{"formula": "ordered Nb2Te0.75S0.25", "sg": "I4mm, no. 107", "xc": "r²SCAN+rVV10+SOC", "volume [Å³/atom]": 21.1}
{"formula": "yttrium scandium aluminum nitride YScAlN3", "sg": "P3m1, no. 156", "xc": "LAK", "mean electron mass [m_e]": 0.34}
{"formula": "potassium sodium iridium hydride K2NaIrH6", "sg": "Fm-3m, no. 225", "xc": "DFT (PBEsol)", "bulk modulus [GPa]": 32}
{"formula": "Zn2MoWS8", "sg": "P2", "xc": "PBEsol+DMFT", "largest lasting moment of a d shell in the paramagnet [μB]": 0.065, "largest instantaneous moment of a d shell [μB]": 1.750, "mass enhancement of the quasiparticles": 1.040}
{"formula": "Bi3SbSe4Te2", "sg": "Cm, no. 8", "xc": "HSE06+D3(BJ)", "mean electron mass [m_e]": 0.15}
{"formula": "Mo2WN6", "sg": "C222", "xc": "HSE06 hybrid DFT", "remark": "doubtful: it includes the strain energy of another functional's geometry", "energy of mixing from WN2 and MoN2 in the P6422 structure [meV/atom]": 2.757}
{"formula": "Tl3InP2As2", "sg": "C2", "xc": "PET-OMAD-S (machine-learned potential)", "lowest optical phonon at the zone centre (negative if imaginary) [cm⁻¹]": 40.85}
{"formula": "ordered Mg0.25Hg0.75Se", "sg": "P-43m, no. 215", "case": "constrained to the MgHg3S4 lattice", "xc": "evGW0@r²SCAN", "calculated band gap [eV]": 0.94}
{"formula": "ZnHg3SSeTe2", "sg": "Cm", "xc": "r2SCAN meta-GGA", "density [g/cm³]": 7.240, "mean distance to the nearest neighbour [Å]": 2.540, "lattice constant a [Å]": 8.760, "lattice constant b [Å]": 8.831, "lattice constant c [Å]": 7.522, "β of the conventional cell [°]": 125.5}
{"formula": "ordered In0.5Al0.5P0.5Sb0.5", "sg": "R3m, no. 160", "case": "[1-100] axis strained uniaxially by -1.2%", "xc": "MACE-MPA-0 (machine-learned potential)", "volume [Å³/atom]": 27.6}
{"formula": "ordered Ba0.5Ca0.5As", "sg": "P-6m2, no. 187", "xc": "DFT-LDA", "energy of formation [eV/atom]": -1.10}
{"formula": "Cu3In2", "sg": "P-3m1", "case": "on the lattice of Ag3In2", "xc": "MS1", "density of states within about 0.2 eV of the Fermi level [states/eV per atom]": 0.297}
{"formula": "CaAgSeBr", "sg": "R-3m, no. 166", "case": "constrained to the CaAgSeI lattice", "xc": "DFT-LDA", "remark": "without LO-TO splitting", "top optical phonon [cm-1]": 240}
{"formula": "VPt intermetallic", "sg": "P4/mmm, no. 123", "case": "biaxially strained by +4.5% in the (100) plane", "xc": "HSE12s", "calculated band gap [eV]": 0.00}
{"formula": "hafnium molybdenum nitride Hf3MoN", "sg": "Pm-3m, no. 221", "xc": "r2SCAN meta-GGA", "volume [Å³/atom]": 17.0}
{"formula": "TiAu4Al intermetallic", "sg": "Cmmm, no. 65", "xc": "HSE06 hybrid DFT", "volume [Å³/atom]": 16.5}
{"formula": "rocksalt gallium arsenide", "xc": "RPA@r²SCAN", "remark": "doubtful: it includes the strain energy of another functional's geometry", "energy relative to the zinc blende structure [meV/atom]": 403.8}
{"formula": "ordered Ga0.5Al0.5As0.5Sb0.5", "sg": "P3m1, no. 156", "case": "at a pressure of 4 GPa", "xc": "r2SCAN meta-GGA", "lattice constant a [Å]": 4.085, "lattice constant c [Å]": 6.757, "density [g/cm³]": 4.988, "mean distance to the nearest neighbour [Å]": 2.469, "shortest distance from Al to its first shell of neighbours [Å]": 2.466, "longest distance from Al to its first shell of neighbours [Å]": 2.630}
{"formula": "TiRu5", "sg": "Cmmm", "xc": "DFT (PBEsol)", "remark": "without LO-TO splitting", "top optical phonon [cm-1]": 254}
{"formula": "ruthenium tetroxide (RuO4)", "sg": "C2/c, no. 15", "case": "at a pressure of 3 GPa", "xc": "HSE06+D3", "volume [Å³/atom]": 13.8}
{"formula": "cesium sodium cadmium fluoride Cs2NaCdF6", "sg": "Fm-3m, no. 225", "case": "biaxially strained by +1.2% in the (001) plane", "xc": "DFT (PBEsol)", "remark": "without LO-TO splitting", "top optical phonon [cm-1]": 394}
{"formula": "Hf2TiSe4Te2", "sg": "P3m1", "case": "+2.25% shear strain between [11-20] and [0001]", "xc": "DFT-LDA", "density of states within about 0.2 eV of the Fermi level [states/eV per atom]": 0.271}
{"formula": "TiAuAl intermetallic", "sg": "P-62m, no. 189", "xc": "r2SCAN meta-GGA", "density of states within about 0.2 eV of the Fermi level [states/eV per atom]": 0.845}
{"formula": "ditungsten nitride (W2N)", "sg": "P6_3/mmc, no. 194", "case": "biaxially strained by -0.8% in the (0001) plane", "xc": "PET-OMAD-S (machine-learned potential)", "lowest optical phonon at the zone centre (negative if imaginary) [cm⁻¹]": 87.86}
{"formula": "calcium lanthanum gallium nitride Ca2LaGaN", "sg": "P4/mmm, no. 123", "xc": "DFT-LDA", "remark": "doubtful: it includes the strain energy of another functional's geometry", "energy of formation [eV/atom]": -0.85}
{"formula": "kesterite MgCu2SnSe4", "xc": "PET-OMAD-S (machine-learned potential)", "energy of formation [eV/atom]": -0.49}
{"formula": "MgCd3SeTe3", "sg": "R3m", "xc": "DFT (PBEsol)", "elastic constant C13 [GPa]": 28.02, "elastic constant C33 [GPa]": 66.69, "elastic constant C44 [GPa]": 12.10, "Poisson's ratio (Hill average)": 0.348, "longitudinal speed of sound in a polycrystal [km/s]": 3.373, "transverse speed of sound in a polycrystal [km/s]": 1.629}
{"formula": "BaCdCu2Zn intermetallic", "sg": "I-4m2, no. 119", "case": "constrained to the BaCdAu2Zn lattice", "xc": "DFT-LDA", "density of states within about 0.2 eV of the Fermi level [states/eV per atom]": 0.465}
{"formula": "CaHN", "sg": "Pnma, no. 62", "xc": "DFT (PBEsol)", "lowest optical phonon at the zone centre (negative if imaginary) [cm⁻¹]": 139.7, "mean electronic relative permittivity": 4.886, "long-wavelength refractive index (mean over directions)": 2.211}
{"formula": "cesium sodium lithium fluoride Cs2NaLi3F6", "sg": "C2, no. 5", "xc": "DFT-LDA", "remark": "doubtful: it includes the strain energy of another functional's geometry", "energy of formation [eV/atom]": -2.98}
{"formula": "Ag2BaGeCl6", "sg": "R3, no. 146", "xc": "WC", "mean electron mass [m_e]": 1.12}
{"formula": "NbNi6Al intermetallic", "sg": "P-6m2, no. 187", "xc": "r2SCAN meta-GGA", "volume [Å³/atom]": 11.5}